| crystal | symmetry | system | functional | electron affinity (EA) [eV] |
|---|---|---|---|---|
| (11$\bar{2}$0)-oriented InB$_{3}$P$_{2}$Sb$_{2}$ surface | R3m, #160 | slab thickness = 3.7 Å | r2SCAN meta-GGA | 3.98 |
| SnGeO4 | P21/c | (010) surface, 9.4 Å film | DFT (PBEsol) | 6.52 |